First-principles data

Task: estimate the GGA-PBEsol result for the Ge_Ga defect (9-fold site) in CaCo2Ga3 in Cmcm, orthorhombic (1 in 12).
Answer: substitution energy -0.03 eV

Q: What does LDA give for the Zr_V defect (next to 3 Ge and 7 Si) in V2Mo2Ge3Si5 in Amm2, orthorhombic (1 in 6) (remark: doubtful: it includes the strain energy of another functional's geometry)?
A: The substitution energy is 0.32 eV.

Task: estimate the MACE-MPA-0 (machine-learned potential) result for Mo substituting for Mn in MnFe2Si in Fm-3m (1 in 8).
Answer: substitution energy 0.73 eV

Task: estimate the r²SCAN+rVV10 result for the Ta_Y defect in YNiGe in Pnma, orthorhombic (1 in 8).
Answer: substitution energy 1.86 eV

Q: What does SevenNet-l3i5 (machine-learned potential) give for Ag substituting for Sr in SrGa2Te4 in Cccm (1 in 4)?
A: The substitution energy is 3.58 eV.

Task: estimate the r²SCAN+rVV10 result for the Bi_Sn defect in Sr4SnO6 in R-3c, rhombohedral (1 in 4).
Answer: substitution energy 3.26 eV

Q: What does r²SCAN+D3(BJ) give for the Tl_Cd defect (site 3 of 5) in Cd5ZnS5Te in P3m1, trigonal (1 in 20)?
A: The substitution energy is 1.71 eV.

Task: estimate the GGA-PBEsol result for Cu substituting for Pd in BaPdAg2In4 in R-3m (1 in 4).
Answer: substitution energy 1.24 eV

Task: estimate the LDA result for Zn substituting for Pb in rock-salt PbTe in Fm-3m (1 in 16) (remark: doubtful: it includes the strain energy of another functional's geometry).
Answer: substitution energy 1.15 eV

Task: estimate the r²SCAN result for the Re_Ta defect in alpha-tantalum hemicarbide in P-3m1, trigonal (1 in 18).
Answer: substitution energy 1.37 eV

Q: What does MACE-MPA-0 (machine-learned potential) give for Zr substituting for Ti in TiCo2Ga in Fm-3m (1 in 8)?
A: The substitution energy is 0.51 eV.

Task: estimate the r²SCAN+SOC result for the Ti_Rh defect (12-fold site) in Rh2Al5 in P63/mmc, hexagonal (1 in 8).
Answer: substitution energy 2.95 eV

Q: What does LDA give for the Si_Ga defect in NiGaSn in F-43m, cubic (1 in 8) (remark: doubtful: it includes the strain energy of another functional's geometry)?
A: The substitution energy is 0.30 eV.

Q: What does LDA give for the S_Se defect in Zr5Pb3Se in P63/mcm, hexagonal (1 in 4) (remark: doubtful: it includes the strain energy of another functional's geometry)?
A: The substitution energy is -1.11 eV.

Q: What does r²SCAN+D3(BJ)-ATM give for Sb substituting for Y in scheelite-type YVO4 in I41/a (1 in 4)?
A: The substitution energy is 7.73 eV.

Task: estimate the r²SCAN+SOC result for the La_Y defect in tetragonal yttrium disilicide (1 in 10) (remark: doubtful: it includes the strain energy of another functional's geometry).
Answer: substitution energy -0.26 eV

Q: What does GGA-PBEsol give for the B_C defect (next to 5 Ti and 1 Zr) in TiZrCN in P4mm, tetragonal (1 in 8)?
A: The substitution energy is 0.79 eV.

Q: What does HSE give for the Lu_Sc defect (next to 3 Sb, 2 Sc and 3 Te) in Sc10Sb3Te3 in P-62m, hexagonal (1 in 20)?
A: The substitution energy is 0.32 eV.

Task: estimate the vdW-DF-cx result for P substituting for C (next to 3 Hf and 3 Zr) in Hf2Zr3C2N3 in R3m (1 in 8) (remark: doubtful: it includes the strain energy of another functional's geometry).
Answer: substitution energy 1.23 eV

Q: What does optB88-vdW give for the Ge_N defect (site 2 of 2) in orthorhombic magnesium silicon nitride in Pna21, orthorhombic (1 in 16) (remark: doubtful: it includes the strain energy of another functional's geometry)?
A: The substitution energy is 7.03 eV.

Task: estimate the r²SCAN+SOC result for the Tl_Hg defect (site 1 of 3) in CdHg6SeTe6 in Imm2, orthorhombic (1 in 12) (remark: doubtful: it includes the strain energy of another functional's geometry).
Answer: substitution energy 0.56 eV

Task: estimate the HSE result for the Mo_Hf defect (14-fold site) in Hf6CoP2 in P31m, trigonal (1 in 18).
Answer: substitution energy 0.50 eV

Q: What does r²SCAN give for the Mn_Fe defect in FeRhNi6 in P4/mmm, tetragonal (1 in 4) (remark: doubtful: it includes the strain energy of another functional's geometry)?
A: The substitution energy is -0.38 eV.

Q: What does HSE give for Sb substituting for Au in Pd2AuSe3 in P-3m1 (1 in 6)?
A: The substitution energy is -0.89 eV.